Simulation summary

## hydroxylated m-HfO2(-111) (2.3 terminal OH/nm², 2.3 bridging OH/nm²), bis(ethylcyclopentadienyl)ruthenium adsorbed on a full inhibitor layer of aniline (bound by aniline + OH* → C6H6N* + H2O; 4.6 per nm²), less one molecule per cell,, 1.31 nm² surface unit cell
transition-state theory on optB88-vdW//r2SCAN+rVV10 results
remark: not checked against measurements; with estimated vibrations
Arrhenius E_a for molecular desorption at 250 °C: 0.91 eV
log10 of the first-order rate constant for molecular desorption in s⁻¹ at 150 °C: 7.3
log10 of the first-order rate constant for molecular desorption in s⁻¹ at 250 °C: 9.4
log10 of the first-order rate constant for molecular desorption in s⁻¹ at 350 °C: 10.8